{"formula": "magnesium ruthenium phosphide (MgRuP2)", "sg": "R3m", "xc": "PET-OMat-S (machine-learned potential)", "elastic stiffness coefficient c11 [GPa]": 89.30, "elastic stiffness coefficient c12 [GPa]": 97.98, "elastic stiffness coefficient c13 [GPa]": 61.05, "elastic stiffness coefficient c33 [GPa]": 94.57, "elastic stiffness coefficient c44 [GPa]": -13.47}